{"compound": "AlB3N4", "space_group": "P-4m2", "system": "+2.4% biaxial strain in the (001) plane", "method": "PBEsol on HSE06 bands with spin–orbit coupling", "μn (directional avg., T = 300 K) [cm²/Vs]": 580.6, "average electron mobility in the strained plane at 300 K [cm²/Vs]": 671.9, "μe at 300 K (⊥ strained plane) [cm²/Vs]": 397.8}
{"compound": "rutile GeO2", "space_group": "P4_2/mnm", "method": "PBEsol on HSE06 bands with spin–orbit coupling", "μn (directional avg., T = 300 K) [cm²/Vs]": 432.1, "ab-plane electron mobility μe at T = 300 K [cm²/Vs]": 379.8, "c-axis electron mobility at 300 K [cm²/Vs]": 536.7, "average electron mobility in the strained plane at 300 K [cm²/Vs]": 458.2, "μe at 300 K (⊥ strained plane) [cm²/Vs]": 379.8}
{"compound": "CdZnSSe", "space_group": "Pmm2", "method": "PBEsol on HSE06 bands with spin–orbit coupling", "μn (directional avg., T = 300 K) [cm²/Vs]": 515.7, "average electron mobility in the strained plane at 300 K [cm²/Vs]": 517.0, "μe at 300 K (⊥ strained plane) [cm²/Vs]": 513.0, "Tr(μh)/3 at T = 300 K [cm²/Vs]": 62.53, "in-plane averaged hole mobility μh (strained plane, T = 300 K) [cm²/Vs]": 72.45, "hole mobility perpendicular to the strained plane at 300 K [cm²/Vs]": 42.69}
{"compound": "Al2AsSb", "space_group": "P-4m2", "system": "-0.5% uniaxial strain along [110]", "method": "PBEsol on HSE06 bands with spin–orbit coupling", "μn (directional avg., T = 300 K) [cm²/Vs]": 1653, "electron mobility parallel to the applied stress at 300 K [cm²/Vs]": 1665, "mean electron mobility transverse to the applied stress at 300 K [cm²/Vs]": 1647, "Tr(μh)/3 at T = 300 K [cm²/Vs]": 606.9, "300 K mobility of holes in the loading direction [cm²/Vs]": 728.6, "μp (⊥ stress, avg., 300 K) [cm²/Vs]": 546.0}
{"compound": "α-AgGaO2", "method": "PBEsol on HSE06 bands with spin–orbit coupling", "μn (directional avg., T = 300 K) [cm²/Vs]": 245.9, "ab-plane electron mobility μe at T = 300 K [cm²/Vs]": 192.7, "c-axis electron mobility at 300 K [cm²/Vs]": 352.3, "Tr(μh)/3 at T = 300 K [cm²/Vs]": 27.96, "hole drift mobility μp (⊥ c, T = 300 K) [cm²/Vs]": 28.85, "μh (∥ c, 300 K) [cm²/Vs]": 26.19}
{"compound": "SiGe", "space_group": "R-3m", "method": "PBEsol on HSE06 bands with spin–orbit coupling", "μn (directional avg., T = 300 K) [cm²/Vs]": 1098, "ab-plane electron mobility μe at T = 300 K [cm²/Vs]": 1106, "c-axis electron mobility at 300 K [cm²/Vs]": 1082, "average electron mobility in the strained plane at 300 K [cm²/Vs]": 1106, "μe at 300 K (⊥ strained plane) [cm²/Vs]": 1082}
{"compound": "CsSnSb", "space_group": "R3m", "method": "PBEsol on HSE06 bands with spin–orbit coupling", "μn (directional avg., T = 300 K) [cm²/Vs]": 2084, "ab-plane electron mobility μe at T = 300 K [cm²/Vs]": 2519, "c-axis electron mobility at 300 K [cm²/Vs]": 1214, "Tr(μh)/3 at T = 300 K [cm²/Vs]": 463.1, "hole drift mobility μp (⊥ c, T = 300 K) [cm²/Vs]": 348.8, "μh (∥ c, 300 K) [cm²/Vs]": 691.7}
{"compound": "beryllium cadmium selenide (BeCdSe2)", "space_group": "P-4m2", "system": "+0.5% biaxial strain in the (001) plane", "method": "PBEsol on HSE06 bands with spin–orbit coupling", "μn (directional avg., T = 300 K) [cm²/Vs]": 477.0, "average electron mobility in the strained plane at 300 K [cm²/Vs]": 481.0, "μe at 300 K (⊥ strained plane) [cm²/Vs]": 469.1, "Tr(μh)/3 at T = 300 K [cm²/Vs]": 105.8, "in-plane averaged hole mobility μh (strained plane, T = 300 K) [cm²/Vs]": 116.7, "hole mobility perpendicular to the strained plane at 300 K [cm²/Vs]": 83.94}
{"compound": "InAl3N4", "space_group": "Amm2", "system": "-0.8% uniaxial strain along [100]", "method": "PBEsol on HSE06 bands with spin–orbit coupling", "μn (directional avg., T = 300 K) [cm²/Vs]": 1028, "electron mobility parallel to the applied stress at 300 K [cm²/Vs]": 932.3, "mean electron mobility transverse to the applied stress at 300 K [cm²/Vs]": 1076, "Tr(μh)/3 at T = 300 K [cm²/Vs]": 77.19, "300 K mobility of holes in the loading direction [cm²/Vs]": 174.2, "μp (⊥ stress, avg., 300 K) [cm²/Vs]": 28.66}
{"compound": "beta-TeO3", "system": "-0.8% uniaxial strain along [0001]", "method": "PBEsol on HSE06 bands with spin–orbit coupling", "μn (directional avg., T = 300 K) [cm²/Vs]": 98.06, "electron mobility parallel to the applied stress at 300 K [cm²/Vs]": 116.3, "mean electron mobility transverse to the applied stress at 300 K [cm²/Vs]": 88.93}
{"compound": "magnesium cadmium oxide (MgCdO2)", "space_group": "R-3m", "system": "+1% biaxial strain in the (0001) plane", "method": "PBEsol on HSE06 bands with spin–orbit coupling", "μn (directional avg., T = 300 K) [cm²/Vs]": 300.0, "average electron mobility in the strained plane at 300 K [cm²/Vs]": 281.7, "μe at 300 K (⊥ strained plane) [cm²/Vs]": 336.5}
{"compound": "tin silicide (SnSi3)", "space_group": "R3m", "system": "+0.8% biaxial strain in the (0001) plane", "method": "PBEsol on HSE06 bands with spin–orbit coupling", "remark": "doubtful", "μn (directional avg., T = 300 K) [cm²/Vs]": 435.1, "average electron mobility in the strained plane at 300 K [cm²/Vs]": 492.9}
{"compound": "InGaSSe", "space_group": "P3m1", "system": "+1.5% biaxial strain in the (0001) plane", "method": "PBEsol on HSE06 bands with spin–orbit coupling", "μn (directional avg., T = 300 K) [cm²/Vs]": 550.2, "average electron mobility in the strained plane at 300 K [cm²/Vs]": 494.4, "μe at 300 K (⊥ strained plane) [cm²/Vs]": 661.8, "Tr(μh)/3 at T = 300 K [cm²/Vs]": 83.06, "in-plane averaged hole mobility μh (strained plane, T = 300 K) [cm²/Vs]": 29.39, "hole mobility perpendicular to the strained plane at 300 K [cm²/Vs]": 190.4}
{"compound": "B3N2P", "space_group": "I-4m2", "method": "PBEsol on HSE06 bands with spin–orbit coupling", "μn (directional avg., T = 300 K) [cm²/Vs]": 487.6, "ab-plane electron mobility μe at T = 300 K [cm²/Vs]": 447.7, "c-axis electron mobility at 300 K [cm²/Vs]": 567.2, "Tr(μh)/3 at T = 300 K [cm²/Vs]": 167.7, "hole drift mobility μp (⊥ c, T = 300 K) [cm²/Vs]": 207.9, "μh (∥ c, 300 K) [cm²/Vs]": 87.30}
{"compound": "Mg3BN3", "space_group": "P4/mmm", "system": "+1% uniaxial strain along [001]", "method": "PBEsol on HSE06 bands with spin–orbit coupling", "μn (directional avg., T = 300 K) [cm²/Vs]": 175.5, "electron mobility parallel to the applied stress at 300 K [cm²/Vs]": 105.0, "mean electron mobility transverse to the applied stress at 300 K [cm²/Vs]": 210.7}
{"compound": "MgGeAs2", "space_group": "I-42d", "method": "PBEsol on HSE06 bands with spin–orbit coupling", "μn (directional avg., T = 300 K) [cm²/Vs]": 3206, "ab-plane electron mobility μe at T = 300 K [cm²/Vs]": 3139, "c-axis electron mobility at 300 K [cm²/Vs]": 3342, "Tr(μh)/3 at T = 300 K [cm²/Vs]": 473.9, "hole drift mobility μp (⊥ c, T = 300 K) [cm²/Vs]": 344.1, "μh (∥ c, 300 K) [cm²/Vs]": 733.5}
{"compound": "magnesium cadmium telluride (MgCdTe2)", "space_group": "P-4m2", "system": "+1.2% biaxial strain in the (001) plane", "method": "PBEsol on HSE06 bands with spin–orbit coupling", "μn (directional avg., T = 300 K) [cm²/Vs]": 541.5, "average electron mobility in the strained plane at 300 K [cm²/Vs]": 550.7, "μe at 300 K (⊥ strained plane) [cm²/Vs]": 523.2, "Tr(μh)/3 at T = 300 K [cm²/Vs]": 47.77, "in-plane averaged hole mobility μh (strained plane, T = 300 K) [cm²/Vs]": 45.17, "hole mobility perpendicular to the strained plane at 300 K [cm²/Vs]": 52.96}
{"compound": "Sc2GaN3", "space_group": "Immm", "method": "PBEsol on HSE06 bands with spin–orbit coupling", "μn (directional avg., T = 300 K) [cm²/Vs]": 199.2, "average electron mobility in the strained plane at 300 K [cm²/Vs]": 152.5, "μe at 300 K (⊥ strained plane) [cm²/Vs]": 292.7, "Tr(μh)/3 at T = 300 K [cm²/Vs]": 99.86, "in-plane averaged hole mobility μh (strained plane, T = 300 K) [cm²/Vs]": 92.12, "hole mobility perpendicular to the strained plane at 300 K [cm²/Vs]": 115.3}
{"compound": "beryllium zinc sulfide (BeZnS2)", "space_group": "P3m1", "system": "-3% uniaxial strain along [1-100]", "method": "PBEsol on HSE06 bands with spin–orbit coupling", "μn (directional avg., T = 300 K) [cm²/Vs]": 103.2, "electron mobility parallel to the applied stress at 300 K [cm²/Vs]": 60.46, "mean electron mobility transverse to the applied stress at 300 K [cm²/Vs]": 124.6, "Tr(μh)/3 at T = 300 K [cm²/Vs]": 72.30, "300 K mobility of holes in the loading direction [cm²/Vs]": 132.8, "μp (⊥ stress, avg., 300 K) [cm²/Vs]": 42.07}
{"compound": "scandium indium yttrium nitride (Sc2InYN4)", "space_group": "C2/m", "method": "PBEsol on HSE06 bands with spin–orbit coupling", "μn (directional avg., T = 300 K) [cm²/Vs]": 269.6, "Tr(μh)/3 at T = 300 K [cm²/Vs]": 77.77}
{"compound": "wurtzite ZnO", "space_group": "P6_3mc", "expt.": "electron mobility 200 cm²/(V s) (adamantine, 300 K, Hall mobility), electron mobility 150 cm²/(V s) (wurtzite, single crystal, in the basal plane, 300 K, Hall mobility), electron mobility 167 cm²/(V s) (hexagonal, single crystal, 9.3e+16 carriers per cm³, along c, Hall mobility, hydrothermal, n-type)", "method": "PBEsol on HSE06 bands with spin–orbit coupling", "μn (directional avg., T = 300 K) [cm²/Vs]": 311.4, "ab-plane electron mobility μe at T = 300 K [cm²/Vs]": 338.1, "c-axis electron mobility at 300 K [cm²/Vs]": 258.2}
{"compound": "potassium lithium arsenide (K2LiAs)", "space_group": "R3m", "method": "PBEsol on HSE06 bands with spin–orbit coupling", "μn (directional avg., T = 300 K) [cm²/Vs]": 254.8, "ab-plane electron mobility μe at T = 300 K [cm²/Vs]": 258.3, "c-axis electron mobility at 300 K [cm²/Vs]": 247.9, "Tr(μh)/3 at T = 300 K [cm²/Vs]": 10.11, "hole drift mobility μp (⊥ c, T = 300 K) [cm²/Vs]": 14.83, "μh (∥ c, 300 K) [cm²/Vs]": 0.677}
{"compound": "2H-MoTe2", "method": "PBEsol on HSE06 bands with spin–orbit coupling", "remark": "doubtful", "μn (directional avg., T = 300 K) [cm²/Vs]": 147.8, "ab-plane electron mobility μe at T = 300 K [cm²/Vs]": 143.5, "c-axis electron mobility at 300 K [cm²/Vs]": 156.4, "average electron mobility in the strained plane at 300 K [cm²/Vs]": 143.5, "μe at 300 K (⊥ strained plane) [cm²/Vs]": 156.4}
{"compound": "InAlN2", "space_group": "R-3m", "method": "PBEsol on HSE06 bands with spin–orbit coupling", "μn (directional avg., T = 300 K) [cm²/Vs]": 1128, "ab-plane electron mobility μe at T = 300 K [cm²/Vs]": 1083, "c-axis electron mobility at 300 K [cm²/Vs]": 1218, "average electron mobility in the strained plane at 300 K [cm²/Vs]": 1150, "μe at 300 K (⊥ strained plane) [cm²/Vs]": 1083, "Tr(μh)/3 at T = 300 K [cm²/Vs]": 74.88}
{"compound": "strontium calcium sulfide (SrCaS2)", "space_group": "R-3m", "system": "+1% biaxial strain in the (10-10) plane", "method": "PBEsol on HSE06 bands with spin–orbit coupling", "μn (directional avg., T = 300 K) [cm²/Vs]": 57.55, "average electron mobility in the strained plane at 300 K [cm²/Vs]": 57.57, "μe at 300 K (⊥ strained plane) [cm²/Vs]": 57.49}
{"compound": "CsGaPH", "space_group": "P3m1", "method": "PBEsol on HSE06 bands with spin–orbit coupling", "μn (directional avg., T = 300 K) [cm²/Vs]": 344.4, "ab-plane electron mobility μe at T = 300 K [cm²/Vs]": 458.5, "c-axis electron mobility at 300 K [cm²/Vs]": 116.1, "Tr(μh)/3 at T = 300 K [cm²/Vs]": 41.20, "hole drift mobility μp (⊥ c, T = 300 K) [cm²/Vs]": 38.16, "μh (∥ c, 300 K) [cm²/Vs]": 47.28}
{"compound": "BeZnSTe", "space_group": "R3m", "system": "+1.6% uniaxial strain along [0001]", "method": "PBEsol on HSE06 bands with spin–orbit coupling", "μn (directional avg., T = 300 K) [cm²/Vs]": 122.1, "electron mobility parallel to the applied stress at 300 K [cm²/Vs]": 163.3, "mean electron mobility transverse to the applied stress at 300 K [cm²/Vs]": 101.5, "Tr(μh)/3 at T = 300 K [cm²/Vs]": 186.8, "300 K mobility of holes in the loading direction [cm²/Vs]": 58.11, "μp (⊥ stress, avg., 300 K) [cm²/Vs]": 251.1}
{"compound": "cadmium zinc sulfide (CdZnS2)", "space_group": "R3m", "method": "PBEsol on HSE06 bands with spin–orbit coupling", "remark": "doubtful", "μn (directional avg., T = 300 K) [cm²/Vs]": 409.0, "ab-plane electron mobility μe at T = 300 K [cm²/Vs]": 396.7, "c-axis electron mobility at 300 K [cm²/Vs]": 433.6, "electron mobility parallel to the applied stress at 300 K [cm²/Vs]": 433.6, "mean electron mobility transverse to the applied stress at 300 K [cm²/Vs]": 396.7, "Tr(μh)/3 at T = 300 K [cm²/Vs]": 34.25}
{"compound": "gallium aluminum antimonide (GaAlSb2)", "space_group": "R3m", "system": "-1.2% biaxial strain in the (0001) plane", "expt.": "Al0.5Ga0.5Sb (alloy, F-43m): electron mobility 119 cm²/(V s) (film, 4.1e+17 carriers per cm³, 300 K, Hall mobility, n-type, Te-doped, in the dark)", "method": "PBEsol on HSE06 bands with spin–orbit coupling", "μn (directional avg., T = 300 K) [cm²/Vs]": 5354, "average electron mobility in the strained plane at 300 K [cm²/Vs]": 5662, "μe at 300 K (⊥ strained plane) [cm²/Vs]": 4738, "Tr(μh)/3 at T = 300 K [cm²/Vs]": 1209, "in-plane averaged hole mobility μh (strained plane, T = 300 K) [cm²/Vs]": 1592, "hole mobility perpendicular to the strained plane at 300 K [cm²/Vs]": 443.8}
{"compound": "silver aluminum selenide (AgAlSe2)", "space_group": "P-4m2", "method": "PBEsol on HSE06 bands with spin–orbit coupling", "μn (directional avg., T = 300 K) [cm²/Vs]": 618.2, "ab-plane electron mobility μe at T = 300 K [cm²/Vs]": 618.9, "c-axis electron mobility at 300 K [cm²/Vs]": 616.8, "Tr(μh)/3 at T = 300 K [cm²/Vs]": 41.33, "hole drift mobility μp (⊥ c, T = 300 K) [cm²/Vs]": 39.47, "μh (∥ c, 300 K) [cm²/Vs]": 45.06}
{"compound": "calcium cadmium phosphide (CaCd2P2)", "space_group": "P-3m1", "method": "PBEsol on HSE06 bands with spin–orbit coupling", "μn (directional avg., T = 300 K) [cm²/Vs]": 780.3, "ab-plane electron mobility μe at T = 300 K [cm²/Vs]": 861.5, "c-axis electron mobility at 300 K [cm²/Vs]": 618.0, "Tr(μh)/3 at T = 300 K [cm²/Vs]": 99.53, "hole drift mobility μp (⊥ c, T = 300 K) [cm²/Vs]": 103.8, "μh (∥ c, 300 K) [cm²/Vs]": 91.00}
{"compound": "indium gallium phosphide (InGaP2)", "space_group": "P3m1", "system": "-2.25% uniaxial strain along [1-100]", "expt.": "Ga0.5In0.5P (alloy, F-43m): electron mobility 3000 cm²/(V s) (2e+15 carriers per cm³, 300 K, undoped, n-type), hole mobility 40 cm²/(V s) (1e+18 carriers per cm³, 300 K, p-type, Zn-doped)", "method": "PBEsol on HSE06 bands with spin–orbit coupling", "μn (directional avg., T = 300 K) [cm²/Vs]": 2299, "electron mobility parallel to the applied stress at 300 K [cm²/Vs]": 2417, "mean electron mobility transverse to the applied stress at 300 K [cm²/Vs]": 2239, "Tr(μh)/3 at T = 300 K [cm²/Vs]": 284.1, "300 K mobility of holes in the loading direction [cm²/Vs]": 580.8, "μp (⊥ stress, avg., 300 K) [cm²/Vs]": 135.8}